* Li2HgSiS3Se (Cm): WC theoretical band-gap energy 1.56 eV
* Mg3STe2 (Imm2): HSE06 theoretical band-gap energy 2.83 eV
* ZnBr3 (C2), on the lattice of CdBr3: HSE12 (remark: doubtful: it relaxed to a cell whose proportions differ from the given one's by over 8%) theoretical band-gap energy 4.02 eV
* AlB3P3As (Pm): HSE06 theoretical band-gap energy 0.98 eV
* Sr2SnS4 (P21/m): HSE06 theoretical band-gap energy 3.22 eV
* Li2SiF6 (P-31m): M05-2X theoretical band-gap energy 15.44 eV
* Au2CaSiTe4 (I-42m): PBE0 theoretical band-gap energy 1.75 eV
* YHf2Al6 (P6/mmm): HISS theoretical band-gap energy 0.00 eV
* AgCu2PS4 (I-42m): HSE06 theoretical band-gap energy 2.56 eV
* RuGa2 (I4/mmm), on the lattice of RuAl2: GAM theoretical band-gap energy 0.00 eV [experimental value: unstrained RuGa2 (Fddd): optical gap 0.85 eV (300 K, direct)]
* WMo2O8 (P-3m1), -3% biaxial strain in the (0001) plane: HSE06 theoretical band-gap energy 0.00 eV
* NaFeO6Br (P312): HSE06 theoretical band-gap energy 2.85 eV
* Ti3Cu2 (I4/mmm), at 8 GPa: HSE03 theoretical band-gap energy 0.00 eV
* Cs3AuCl2 (I4/mmm): PBEsol theoretical band-gap energy 2.54 eV
* GaAl4P5 (I-4m2): HSE06 theoretical band-gap energy 2.28 eV
* CdBe4S2Se3 (Imm2): rVV10 theoretical band-gap energy 2.02 eV
* MgCdZn4O6 (Pmm2): PBEsol theoretical band-gap energy 0.57 eV
* NaCl-type indium monoselenide, +3% uniaxial strain along [001], other dimensions held: PBEsol theoretical band-gap energy 0.00 eV [experimental value: unstrained InSe (phase not stated): band gap 1.26 eV (bulk)]
* TiHfGaAl (Pmmm): HSE06 theoretical band-gap energy 0.00 eV
* Sr2PbSnO6 (P21/c), at 8 GPa: MS1 theoretical band-gap energy 1.80 eV
* NaBa4CuC2O10 (I-42m), at 12 GPa: LDA theoretical band-gap energy 1.39 eV
* PbWO5 (Cm): HSE06 theoretical band-gap energy 1.80 eV
* MgCuAl (Imma), at 20 GPa: r2SCAN+D3(BJ)-ATM theoretical band-gap energy 0.00 eV
* Pd2CuAl3 (P4/mmm): SOGGA theoretical band-gap energy 0.00 eV
* Ag2In2TeSe3 (C2): HSE12s theoretical band-gap energy 1.05 eV
* Zn3SSeTe (Cm), +1.12% shear strain between [001] and [010]: PBEsol+D3(BJ) theoretical band-gap energy 0.99 eV
* ScNi6P4 (P-6m2): LDA theoretical band-gap energy 0.00 eV
* RhAl7 (P4/mmm): TPSS theoretical band-gap energy 0.00 eV
* Re4S4Te3Se (R3m), +1% biaxial strain in the (0001) plane, other dimensions held: HSE06 theoretical band-gap energy 0.48 eV
* Ag2PbSnCl6 (R3): WC theoretical band-gap energy 2.73 eV
* InCdVBr6 (P312), on the lattice of InMnVBr6: HISS theoretical band-gap energy 0.00 eV
* Mg5ZnTe6 (P-31m), -1% uniaxial strain along [0001]: HSE06 theoretical band-gap energy 0.45 eV